Simulation summary

Formula	System	Theory	Remark	Isotropic ²⁹Si hyperfine coupling a [MHz]	Axial ²⁹Si hyperfine coupling b (A∥ = a + 2b) [MHz]
diamond cubic Si	complex of a substitutional boron dopant and an interstitial cobalt atom, charge 0, spin 1, about C3v symmetry, nucleus: Si with 1 B at 2.09 Å and 3 Si at 2.39 Å, 4.26 Å from the atom with the most spin	r2SCAN on HSE06 geometries	the isotropic part lacks core polarization	4.37	-0.21